{"formula": "ZnCuSn2P3Sb", "sg": "P1", "xc": "HSE06", "atomic volume [Å^3/atom]": 23.8}
{"formula": "CuAuSn", "sg": "P4/nmm", "xc": "PET-OMat-S (machine-learned potential)", "formation energy [eV atom⁻¹]": -0.01}